DFT results

Calculations on InTaS2Se2 in P21/c with DFT (PBE) yield an average DOS within approximately ±0.4 eV of the Fermi level of 0.334 states/eV per atom.